PBEsol gives a NiS₂(100) slab (Pnnm) (thickness t = 13.6 Å) a work function of 5.19 eV.